Q: What does ωB97M(2)//PBE0-D3(BJ) give for the gas-phase reaction PtCl2(cod) → PtCl(cod) + Cl (cod: 1,5-cyclooctadiene) (remark: not checked against measurements)?
A: The bond dissociation enthalpy (BDE) at 298 K is 362.4 kJ mol⁻¹.

Q: What does CCSD(T)//PBE0-D3(BJ) give for the gas-phase reaction Mg(CF3)Cl → MgCl + CF3 (remark: not checked against measurements)?
A: The bond dissociation enthalpy (BDE) at 298 K is 269.7 kJ mol⁻¹.

Task: estimate the CCSD(T)//PBE0-D3(BJ) result for the gas-phase reaction Ir(allyl)(CO)2 → Ir(CO)2 + allyl (remark: not checked against measurements; spin-orbit coupling is treated only roughly; the program warned about an electronic state).
Answer: bond dissociation enthalpy (BDE) at 298 K 342.1 kJ mol⁻¹

Task: estimate the r2SCAN-D4//PBE0-D3(BJ) result for the gas-phase reaction Co(OAc)3 → Co(OAc)2 + OAc (remark: not checked against measurements; the functionals disagree widely).
Answer: bond dissociation enthalpy (BDE) at 298 K 262.5 kJ mol⁻¹

Q: What does r2SCAN-D4//PBE0-D3(BJ) give for the gas-phase reaction SiCl4(PH3) → SiCl4 + PH3 (remark: not checked against measurements; a ligand is only loosely held)?
A: The bond dissociation enthalpy (BDE) at 298 K is 1.9 kJ mol⁻¹.

Task: estimate the r2SCAN-D4//PBE0-D3(BJ) result for the gas-phase reaction ScCp2H → ScCp2 + H (remark: not checked against measurements).
Answer: bond dissociation enthalpy (BDE) at 298 K 279.2 kJ mol⁻¹

Q: What does ωB97M-V//PBE0-D3(BJ) give for the gas-phase reaction MnCp(CO)3 → MnCp(CO)2 + CO (remark: this method missed its lab check; unsure, as CCSD(T) disagrees; a ground state's spin is unsure)?
A: The bond dissociation enthalpy (BDE) at 298 K is 178.3 kJ mol⁻¹, the reaction free energy at 298 K and 1 bar is 128 kJ mol⁻¹, the reaction free energy at 500 K and 1 bar is 93 kJ mol⁻¹ and the reaction free energy at 700 K and 1 bar is 59 kJ mol⁻¹.

Q: What does PBE0-D3(BJ) give for the gas-phase reaction Mo(CO)5(NMe3) → Mo(CO)5 + NMe3 (remark: this method missed its lab check)?
A: The bond dissociation enthalpy (BDE) at 298 K is 126.3 kJ mol⁻¹ and the reaction entropy change at 298 K, 1 bar is 157 J/(mol K).

Task: estimate the PBE0-D3(BJ) result for the gas-phase reaction Cr(vtms)(CO)5 → Cr(CO)5 + SiMe3(vinyl) (vtms: vinyltrimethylsilane) (remark: this method missed its lab check).
Answer: bond dissociation enthalpy (BDE) at 298 K 116.2 kJ mol⁻¹ and reaction entropy change at 298 K, 1 bar 194 J/(mol K)

Q: What does CCSD(T)//PBE0-D3(BJ) give for the gas-phase reaction InPh3 → InPh2 + Ph (remark: not checked against measurements)?
A: The bond dissociation enthalpy (BDE) at 298 K is 318.4 kJ mol⁻¹.

Q: What does ωB97M(2)//PBE0-D3(BJ) give for the gas-phase reaction Ba(OH)2 → Ba(OH) + OH (remark: not checked against measurements)?
A: The bond dissociation enthalpy (BDE) at 298 K is 435.5 kJ mol⁻¹.

Q: What does ωB97M(2)//PBE0-D3(BJ) give for the gas-phase reaction TiBr4 → TiBr3 + Br?
A: The bond dissociation enthalpy (BDE) at 298 K is 322.6 kJ mol⁻¹.